According to CCSD(T)//ωB97X-D3(BJ), the fragmentation of an isolated SiH3(CF3) molecule into SiH3⁻ and CF3 upon electron attachment (remark: not checked against measurements) has a minimum energy thermochemically required for the reaction at 0 K of 2.27 eV. According to PBE0-D3(BJ)//ωB97X-D3(BJ), the gas-phase dissociative ionization e⁻ + BMe2(OSiMe3) → BMe2 + OSiMe3⁺ (rearranged) + 2 e⁻ (remark: not checked against measurements) has a minimum energy thermochemically required for the reaction at 0 K of 12.24 eV. According to B2GP-PLYP-D3(BJ)//ωB97X-D3(BJ), the gas-phase ion-pair formation e⁻ + AlH(nBu) → AlH⁻ + nBu⁺ (rearranged) + e⁻ (remark: not checked against measurements) has a minimum energy thermochemically required for the reaction at 0 K of 8.70 eV. According to B2GP-PLYP-D3(BJ)//ωB97X-D3(BJ), the gas-phase dissociative electron attachment e⁻ + ReO3H → ReO3⁻ + H (remark: not checked against measurements) has a minimum energy thermochemically required for the reaction at 0 K of 0.10 eV.